{"compound": "Li2EuGeS4", "space_group": "I-42m", "system": "temperature: 300, mass of: Eu, mass: 61.7", "method": "Boltzmann equation in r2SCAN, with Eu's mass set to 61.7", "remark": "without scattering by spins", "κl,b (300 K, BTE, r2SCAN, mass substitution on one element) [W m⁻¹ K⁻¹]": 4.02, "lattice thermal conductivity along the c axis at 300 K (BTE, r2SCAN, one element's mass modified) [W m⁻¹ K⁻¹]": 3.12}
{"compound": "tetragonal GdVO₄", "space_group": "No. 88", "system": "temperature: 300, mass of: V, mass: 92.9", "method": "Boltzmann equation in r2SCAN, with V's mass set to 92.9", "remark": "without scattering by spins", "κl,b (300 K, BTE, r2SCAN, mass substitution on one element) [W m⁻¹ K⁻¹]": 7.08, "lattice thermal conductivity along the c axis at 300 K (BTE, r2SCAN, one element's mass modified) [W m⁻¹ K⁻¹]": 5.66}
{"compound": "Ho5Pt2Te2", "space_group": "Cmcm", "system": "temperature: 300, mass of: Ho, mass: 16.0", "method": "Boltzmann equation in r2SCAN, with Ho's mass set to 16", "remark": "without scattering by electrons; metallic, and in good metals electrons carry most of the heat; the lattice part leaves out scattering by electrons, so may be too high", "κl,b (300 K, BTE, r2SCAN, mass substitution on one element) [W m⁻¹ K⁻¹]": 2.02, "lattice thermal conductivity along the c axis at 300 K (BTE, r2SCAN, one element's mass modified) [W m⁻¹ K⁻¹]": 1.75}
{"compound": "tetragonal CuHg₂InSe₄", "space_group": "No. 121", "system": "temperature: 300, mass of: Hg, mass: 89.0", "method": "Boltzmann equation in r2SCAN, with Hg's mass set to 89", "remark": "without scattering by electrons", "κl,b (300 K, BTE, r2SCAN, mass substitution on one element) [W m⁻¹ K⁻¹]": 1.73, "lattice thermal conductivity along the c axis at 300 K (BTE, r2SCAN, one element's mass modified) [W m⁻¹ K⁻¹]": 1.50}
{"compound": "monoclinic Sr₂GdRuO₆", "space_group": "No. 14", "system": "temperature: 300, mass of: Sr, mass: 200.0", "method": "Boltzmann equation in r2SCAN, with Sr's mass set to 200", "remark": "without scattering by spins", "κl,b (300 K, BTE, r2SCAN, mass substitution on one element) [W m⁻¹ K⁻¹]": 2.77, "lattice thermal conductivity along the c axis at 300 K (BTE, r2SCAN, one element's mass modified) [W m⁻¹ K⁻¹]": 2.89}
{"compound": "tetragonal CdMnAl₄S₈", "space_group": "No. 81", "system": "temperature: 300, mass of: Cd, mass: 65.4", "method": "Boltzmann equation in r2SCAN+rVV10, with Cd's mass set to 65.4", "remark": "without scattering by spins", "κl,b (300 K, BTE, r2SCAN, mass substitution on one element) [W m⁻¹ K⁻¹]": 7.84, "lattice thermal conductivity along the c axis at 300 K (BTE, r2SCAN, one element's mass modified) [W m⁻¹ K⁻¹]": 7.92}
{"compound": "tetragonal Ag₂HgSnTe₄", "space_group": "No. 121", "system": "temperature: 300, mass of: Hg, mass: 112.4", "method": "Boltzmann equation in r2SCAN+rVV10, with Hg's mass set to 112.4", "remark": "without scattering by electrons", "κl,b (300 K, BTE, r2SCAN, mass substitution on one element) [W m⁻¹ K⁻¹]": 0.77, "lattice thermal conductivity along the c axis at 300 K (BTE, r2SCAN, one element's mass modified) [W m⁻¹ K⁻¹]": 0.73}
{"compound": "Y2PbTe", "space_group": "I41/amd", "system": "temperature: 300, mass of: Pb, mass: 127.6", "method": "Boltzmann equation in r2SCAN+rVV10, with Pb's mass set to 127.6", "remark": "without scattering by electrons; metallic, and in good metals electrons carry most of the heat; the lattice part leaves out scattering by electrons, so may be too high", "κl,b (300 K, BTE, r2SCAN, mass substitution on one element) [W m⁻¹ K⁻¹]": 23.27, "lattice thermal conductivity along the c axis at 300 K (BTE, r2SCAN, one element's mass modified) [W m⁻¹ K⁻¹]": 13.82}
{"compound": "tetragonal CrSbO₄", "space_group": "No. 109", "system": "temperature: 300, mass of: Sb, mass: 180.9", "method": "Boltzmann equation in r2SCAN, with Sb's mass set to 180.9", "remark": "without scattering by spins", "κl,b (300 K, BTE, r2SCAN, mass substitution on one element) [W m⁻¹ K⁻¹]": 32.03, "lattice thermal conductivity along the c axis at 300 K (BTE, r2SCAN, one element's mass modified) [W m⁻¹ K⁻¹]": 40.41}
{"compound": "orthorhombic UWO₅", "space_group": "No. 17", "system": "temperature: 300, mass of: W, mass: 48.0", "method": "Boltzmann equation in r2SCAN, with W's mass set to 48", "remark": "without scattering by electrons or spins", "κl,b (300 K, BTE, r2SCAN, mass substitution on one element) [W m⁻¹ K⁻¹]": 5.91, "lattice thermal conductivity along the c axis at 300 K (BTE, r2SCAN, one element's mass modified) [W m⁻¹ K⁻¹]": 8.95}